DFT results

With HSE06@PBE, we obtain for triclinic SbI₃Cl₈ in P-1 (+0.5% strain applied along the [100] axis) a calculated Eg (direct) of 1.883 eV.